Calculations on ordered HfS0.5Se0.5Te in No. 8 with LDA yield a density of states within about 0.4 eV of the Fermi level of 0.217 states/eV per atom.